Computed values

According to transition-state theory on ωB97M-V//r²SCAN+rVV10, the reaction RuEt(CO)2* + H2 → RuH(CO)2* + C2H6 on amorphous HfO2 with 6.7 OH per nm², carrying the product of O-H* + RuCpEt(CO)2 → O-RuEt(CO)2* + CpH (1.19 nm² supercell, gas pressure 10 Pa) (remark: not checked against measurements; one patch of a glass that a learned potential made; the precursor's own reaction is doubtful) has a log₁₀ of the net reaction rate per surface site (s⁻¹) at 150 °C, side reactions ignored of -1.8, a log₁₀ of the net reaction rate per surface site (s⁻¹) at 250 °C, side reactions ignored of -0.9, a log₁₀ of the net reaction rate per surface site (s⁻¹) at 350 °C, side reactions ignored of -0.3 and a log₁₀ of the net reaction rate per surface site (s⁻¹) at 450 °C, side reactions ignored of 0.2.